Within HSE06 hybrid DFT, monoclinic ordered Sn$_{0.1}$Ge$_{0.1}$Si$_{0.8}$ (Cm) is found to have a calculated band gap of 0.52 eV.